First-principles data

1. rock-salt ScSe, Te atom occupying a Se lattice site, 1 of 16 replaced: DFT (PBEsol) substitution energy 1.21 eV
2. Hf2Ge [I4/mcm], Ni substituting for Ge, 1 in 8: DFT (PBEsol) substitution energy 1.54 eV
3. tetragonal In3NP2 [I-4m2], Te atom occupying a P lattice site, 1 of 10 replaced: r2SCAN+rVV10 substitution energy 0.57 eV
4. trigonal TiMo3S4Se4 [P3m1], P atom occupying a S lattice site (site 1 of 4), 1 of 16 replaced: r2SCAN+D3(BJ) substitution energy 1.67 eV
5. CoSe, Te atom occupying a Se lattice site in a sheet, 1 of 18 replaced: r2SCAN+SOC (remark: doubtful: it includes the strain energy of another functional's geometry) substitution energy 0.46 eV
6. MgPbSe2 [C2/m], P substituting for Se (next to 3 Mg and 3 Pb), 1 in 16: DFT (PBEsol) (remark: doubtful: it relaxed to a cell whose proportions differ from the given one's by over 8%) substitution energy 1.79 eV
7. cubic Pd3In [Pm-3m], Ge atom occupying an In lattice site, 1 of 8 replaced: optPBE-vdW substitution energy 0.34 eV
8. rhombohedral LaGaO3 [R-3c], Ag atom occupying a Ga lattice site, 1 of 8 replaced: MS-PBEl (remark: doubtful: it includes the strain energy of another functional's geometry) substitution energy 5.71 eV